Task: estimate the r²SCAN result for a two-dimensional crystal of InSbO3 (space group R-3, no. 148) (1 ML).
Answer: mean electron mass 0.76 m_e

Q: What does LDA give for ScNbO4 (space group C2/m, no. 12)?
A: The mean electron mass is 0.98 m_e.

Task: estimate the r²SCAN+D3(BJ)+SOC result for ZrPt2S6 (space group C2/m, no. 12).
Answer: mean electron mass 1.09 m_e

Task: estimate the PBEsol result for Cu2ZnSiO4 (space group C2/m).
Answer: mean electron mass 0.52 m_e

Q: What does r²SCAN give for Ca2Bi2Te3SeBr2 (space group Cm, no. 8)?
A: The mean electron mass is 0.28 m_e.

Q: What does r²SCAN+rVV10 give for NiSeS5F2 (space group P1)?
A: The mean electron mass is 1.29 m_e.

Task: estimate the LDA result for Cs2SiH6 (space group Fm-3m, no. 225).
Answer: mean electron mass 0.43 m_e

Q: What does r²SCAN+rVV10 give for W2Te3S (space group Cm, no. 8)?
A: The mean electron mass is 0.50 m_e.

Q: What does PBEsol give for K2Pd3Se4 (space group Fmmm, no. 69)?
A: The mean electron mass is 0.54 m_e.

Q: What does rVV10 give for LiH4AsCO3 (space group P21/c, no. 14)?
A: The mean electron mass is 0.55 m_e.

Q: What does r²SCAN give for Cd3S2O (space group Cc, no. 9)?
A: The mean electron mass is 0.13 m_e.

Task: estimate the HISS result for GaAl3As3Sb (space group P3m1, no. 156).
Answer: mean electron mass 0.14 m_e

Task: estimate the PBEsol result for Ba2CaAl2P4 (space group C2/m, no. 12) (remark: doubtful: the gap is so narrow that the bands may be inverted).
Answer: mean electron mass 0.29 m_e

Task: estimate the r²SCAN+rVV10 result for InGa2AlO6 (space group C2/c, no. 15).
Answer: mean electron mass 0.28 m_e

Q: What does rVV10 give for NaSnBr3 (space group Cmc21)?
A: The mean electron mass is 0.57 m_e.

Q: What does r²SCAN give for Ba2MgAs2 (space group Cmc21, no. 36)?
A: The mean electron mass is 0.43 m_e.

Task: estimate the PBEsol result for Cd5ZnS4TeSe (space group Pm, no. 6).
Answer: mean electron mass 0.08 m_e

Task: estimate the r²SCAN result for Be3HgS4 (space group P-43m, no. 215).
Answer: mean electron mass 0.22 m_e

Task: estimate the HSE06 result for a two-dimensional crystal of SnGeSTe (space group Pm, no. 6) (N = 2 layers).
Answer: mean electron mass 0.19 m_e

Task: estimate the LDA result for a two-dimensional crystal of GeSe (space group R-3m, no. 166) (N = 3 layers) (remark: doubtful: the gap is so narrow that the bands may be inverted).
Answer: mean electron mass 0.26 m_e

Q: What does vdW-DF-cx give for α-cristobalite GeO2?
A: The mean electron mass is 0.54 m_e.

Q: What does r²SCAN give for K4Bi3SbS4Se4 (space group Cm, no. 8)?
A: The mean electron mass is 0.24 m_e.

Task: estimate the GLLB-SC result for Hf5SSe9 (space group Cm, no. 8) (remark: doubtful).
Answer: mean electron mass 0.54 m_e

Q: What does r²SCAN give for Sc4CuAg3O8 (space group R-3m, no. 166)?
A: The mean electron mass is 0.63 m_e.

Q: What does optB88-vdW give for a two-dimensional crystal of YSiTe3 (space group P-31m, no. 162) (N = 2 layers)?
A: The mean electron mass is 0.37 m_e.

Task: estimate the mBEEF result for K2MgGeS4 (space group I-42m).
Answer: mean electron mass 0.86 m_e

Task: estimate the PBEsol result for MgZn2Ga2O6 (space group Cm, no. 8).
Answer: mean electron mass 0.22 m_e

Q: What does r²SCAN-L give for perovskite CsCaH3 (space group Pm-3m)?
A: The mean electron mass is 0.49 m_e.

Task: estimate the PBEsol+D3 result for In2BP3 (space group I-4m2, no. 119) (remark: doubtful).
Answer: mean electron mass 0.28 m_e

Task: estimate the LDA result for Zn3Al3As2PS3 (space group Cm, no. 8).
Answer: mean electron mass 0.18 m_e

Task: estimate the rVV10 result for ScBi2SbSe6 (space group Cm, no. 8).
Answer: mean electron mass 0.26 m_e

Task: estimate the PBEsol+D3(BJ) result for Be6CdHgS8 (space group F-43m).
Answer: mean electron mass 0.21 m_e